MACE-MPA-0+D3(BJ) (machine-learned potential) predicts that Mn1 Re1 S4 (P-1, #2) has an atomic volume of 17.5 Å3/atom. r2SCAN+D3(BJ) gives a neutral Se-on-Te antisite defect (Se(Te)) in Hf2 S1 Se2 Te1 (P3m1, #156) (supercell of 24 atoms) a mean outward displacement of first-shell atoms from the defect site of -0.039 angstrom and a displacement d_max of the most displaced host atom of 0.039 angstrom.